{"formula": "wurtzite AlN", "sg": "P6_3mc", "case": "hafnium–vacancy defect pair (Hf_Al–V_Al), charge +1, spin 3/2, about Cs symmetry, nucleus: Al with 4 N at 1.87 to 1.89 Å, 1.89 Å from the atom with the most spin, mean of 2 alike", "xc": "DD-PBE0 on HSE06 geometries", "remark": "the ground state is unsure; the isotropic part lacks core polarization", "a_iso(²⁷Al) [MHz]": -8.40, "b(²⁷Al) = (A∥ − A_iso)/2 [MHz]": 0.47}
{"formula": "corundum (Al2O3)", "case": "carbon–gallium defect pair (C_Al–Ga_Al), charge +2, spin 1/2, about C1 symmetry, nucleus: Al with 6 O at 1.83 to 1.97 Å, 1.86 Å from the atom with the most spin", "xc": "r²SCAN on HSE06 geometries", "remark": "the isotropic part lacks core polarization", "a_iso(²⁷Al) [MHz]": -24.0, "b(²⁷Al) = (A∥ − A_iso)/2 [MHz]": 0.92}